1. Ga4 Rh5 Sr2 in Fmmm, No. 69: r2SCAN electronic density of states at the Fermi level N(E_F) 0.47 per eV per atom
2. Cl2 Cs1 N2 O6 in P1̄, No. 2: r2SCAN electronic density of states at the Fermi level N(E_F) 0.50 per eV per atom
3. Mg4Ga2Al5 in P2/m: r2SCAN electronic density of states at the Fermi level N(E_F) 0.39 per eV per atom
4. TiNbRhIr in I-4m2: r2SCAN electronic density of states at the Fermi level N(E_F) 0.91 per eV per atom
5. Ir2 Ni2 Ru1 in Immm, No. 71: r2SCAN electronic density of states at the Fermi level N(E_F) 1.21 per eV per atom
6. Hf1 K3 Sc2 Te6 in C2/m, No. 12: r²SCAN+rVV10 electronic density of states at the Fermi level N(E_F) 0.44 per eV per atom
7. Sr2PdIn3 in Cm: r2SCAN electronic density of states at the Fermi level N(E_F) 0.31 per eV per atom
8. WCrAl in P3m1: r2SCAN electronic density of states at the Fermi level N(E_F) 0.087 per eV per atom
9. B1 Ir2 Ru1 Sc1 in P4/mmm, No. 123: r2SCAN electronic density of states at the Fermi level N(E_F) 0.27 per eV per atom
10. FeNiIr6 in P4/mmm: r2SCAN electronic density of states at the Fermi level N(E_F) 0.98 per eV per atom
11. TiRhAuZn in P4mm: r2SCAN electronic density of states at the Fermi level N(E_F) 0.59 per eV per atom
12. PdSnSb in F-43m: r2SCAN electronic density of states at the Fermi level N(E_F) 0.56 per eV per atom
13. RbAu2Pb2 in C2/m: r2SCAN electronic density of states at the Fermi level N(E_F) 0.32 per eV per atom
14. Co1 Mg2 in I4/mcm, No. 140: r2SCAN electronic density of states at the Fermi level N(E_F) 0.40 per eV per atom
15. Bi2CrSe4 in C2/m: r²SCAN+rVV10 electronic density of states at the Fermi level N(E_F) 0.15 per eV per atom
16. ordered Sr₀.₅Ca₀.₅AuAs in P3̄m1, No. 164: r2SCAN electronic density of states at the Fermi level N(E_F) 0.033 per eV per atom
17. GdCuSi2 in Cmcm: r2SCAN electronic density of states at the Fermi level N(E_F) 0.22 per eV per atom
18. Al3 Ga8 Mg3 in Immm, No. 71: r2SCAN electronic density of states at the Fermi level N(E_F) 0.35 per eV per atom
19. B2 NiGa in Pm3̄m, No. 221: r2SCAN electronic density of states at the Fermi level N(E_F) 0.40 per eV per atom
20. As2 La2 Y1 in P4/mbm, No. 127: r²SCAN+rVV10 electronic density of states at the Fermi level N(E_F) 0.76 per eV per atom
21. Al1 Ge1 Pt1 in F4̄3m, No. 216: r2SCAN electronic density of states at the Fermi level N(E_F) 0.34 per eV per atom
22. Cs3Au2I7 in I4/mmm: r²SCAN+rVV10 electronic density of states at the Fermi level N(E_F) 0.14 per eV per atom
23. F12 Pd3 Rb2 Zn1 in C2/m, No. 12: r2SCAN electronic density of states at the Fermi level N(E_F) 0.055 per eV per atom
24. In1 La1 Rh1 in P6̄2m, No. 189: r2SCAN electronic density of states at the Fermi level N(E_F) 0.77 per eV per atom